At the DFT (r2SCAN) level, monoclinic Cs8Hg7MnH8F48 (Cm, no. 8) shows a volume of 16 Å³/atom.
At the DFT (r2SCAN) level, Y$_4$AgS$_2$ (Cmcm, #63) shows a net magnetic moment μ of 0.0 μB/atom.